## ZrSnSe4 (space group No. 44), temperature: 600, bands: hse06, carriers: holes, doping: 19
strained cells' levels (r2SCAN, without spin-orbit coupling) results
holes' deformation potential: 1.5 eV

## Bi2OS2 (space group No. 129)
strained cells' levels (r2SCAN, without spin-orbit coupling) results
holes' deformation potential: 3.2 eV

## Bi3ScS6 (space group No. 11), temperature: 600, bands: hse06, carriers: holes, doping: 19
strained cells' levels (r2SCAN, without spin-orbit coupling) results
holes' deformation potential: 0.9 eV

## BaTeS3 (space group No. 62)
strained cells' levels (r2SCAN, without spin-orbit coupling) results
holes' deformation potential: 0.7 eV

## ordered PbSe0.5S0.5 (space group No. 166)
strained cells' levels (r2SCAN, without spin-orbit coupling) results
holes' deformation potential: 3.7 eV

## ZrS2 (space group P-3m1)
strained cells' levels (r2SCAN, without spin-orbit coupling) results
holes' deformation potential: 2.5 eV

## Ag2Ga2TeSe3 (space group No. 5), temperature: 600, bands: hse06, carriers: holes, doping: 19
strained cells' levels (r2SCAN, without spin-orbit coupling) results
holes' deformation potential: 2.6 eV

## ZnGeAsP (space group Cc), temperature: 300, bands: hse06, carriers: holes, doping: 19
strained cells' levels (r2SCAN, without spin-orbit coupling) results
holes' deformation potential: 1.7 eV